Formula  Symmetry  Case  Functional  Remark  Result
MoSi2-type Au2Al  I4/mmm  +1% (110) biaxial strain  mBEEF  -  density of states within about 0.2 eV of the Fermi level 0.227 states/eV per atom; mean Fermi velocity 12.02 10⁵ m/s; energy relative to the unstrained cell 2.050 meV/atom; mean in-plane stress, positive in tension 1.987 GPa
Pt2PdGe (platinum palladium germanide)  Fmmm  lattice fixed to that of Pt2NiGe  r2SCAN  doubtful: the average over energy may be far from the value at the Fermi level itself, and can even change the other way  density of states within about 0.2 eV of the Fermi level 0.229 states/eV per atom
intermetallic Ta2Nb5  I4/mmm  -  PBEsol  -  density of states within about 0.2 eV of the Fermi level 1.424 states/eV per atom
MgCuO2 (magnesium copper oxide)  Cmme  +1.5% axial strain in the [010] direction  HSE06  -  density of states within about 0.2 eV of the Fermi level 0.161 states/eV per atom; energy relative to the unstrained cell 1.636 meV/atom; uniaxial stress, positive in tension 3.536 GPa
intermetallic Zr2AgAl  P4/mmm  +1% axial strain in the [110] direction  LDA  doubtful: the average over energy may be far from the value at the Fermi level itself, and can even change the other way  density of states within about 0.2 eV of the Fermi level 0.836 states/eV per atom
VTaAl6  P4/mmm  -  vdW-DF-cx  doubtful: the average over energy may be far from the value at the Fermi level itself, and can even change the other way  density of states within about 0.2 eV of the Fermi level 0.183 states/eV per atom
HfTi2Au2NiAl3  Amm2  -  r²SCAN-L  -  density of states within about 0.2 eV of the Fermi level 0.501 states/eV per atom
3R-NbS2  -  -  GFN1-xTB (tight binding)  doubtful: it relaxed to a cell whose proportions differ from the given one's by over 8%  density of states within about 0.2 eV of the Fermi level 1.401 states/eV per atom; mean Fermi velocity 1.160 10⁵ m/s